Formula, Functional, Ideal work of separation [J/m²], Minimum interfacial distance [angstrom], CPD [eV]
P63/mcm Sc5Si3(10-10) on Pm-3m YMg(100), r2SCAN+rVV10, 2.23, 2.81, 0.318
"I41/amd Mo2N(100) on Im-3m Mo(111), fit 2", r2SCAN+rVV10, 3.95, 2.04, 0.0284